Calculated properties

Calculations on Sr3NP (Pm-3m) with PBEsol yield a calculated band gap Eg of 0.38 eV. With GFN1-xTB (tight binding), we obtain for ordered MoS0.25Se1.75 (P3m1) (under biaxial strain of -1.2% in the (0001) plane) (remark: doubtful: it relaxed to a cell whose proportions differ from the given one's by over 8%) a calculated band gap Eg of 0.71 eV. With PBE, we obtain for ordered W0.4Mo0.6 (C2/m) (-0.75% axial strain in the [100] direction) a calculated band gap Eg of 0.00 eV. In the lab, unstrained LaLuO3 (perovskite, Pnma) shows an optical gap of 5.6 eV. Calculations on lanthanum lutetium oxide (P63/mmc) (at the lattice parameters of YLuO3) with HSE06 yield a calculated band gap Eg of 5.11 eV.